Q: What does binary-encounter-Bethe (BEB) theory on Hartree-Fock orbitals with an ωB97M-V threshold give for gaseous VH(OEt)3 (name: triethoxohydridovanadium) (remark: not checked against measurements)?
A: The total electron-impact ionization cross section at 50 eV is 21.1 Å², the total electron-impact ionization cross section at 70 eV is 23.1 Å², the total electron-impact ionization cross section at 100 eV is 23.2 Å², the total electron-impact ionization cross section at 200 eV is 19.2 Å², the total electron-impact ionization cross section at 500 eV is 11.6 Å² and the total electron-impact ionization cross section at 1000 eV is 7.15 Å².